formula, space group, functional, remark, top zone-centre optical mode [cm⁻¹]
Mg₅Ni₆Al, "Immm, No. 71", PBEsol, without LO-TO splitting, 345